{"formula": "tetragonal Zr2TiAu", "sg": "P4/mmm", "case": "(110) facet, 4.4 Å slab", "xc": "r2SCAN", "average distance from each atom to its closest neighbor [Å]": 2.793, "distance between the top and bottom atomic planes of the slab [Å]": 2.236, "smallest interatomic separation [Å]": 2.730}